Crystal	Symmetry	Functional	Shear modulus [GPa]	Young's modulus [GPa]	Poisson ratio	Density [g/cm³]	Hydrostatic bulk modulus [GPa]	Universal anisotropy index
YSc3Mg3	No. 176	r2SCAN meta-GGA	23.9	61.3	0.28	2.80	47.3	0.33
Sn3As2S6	No. 147	r2SCAN+rVV10	12.4	33.4	0.35	4.23	37.1	3.9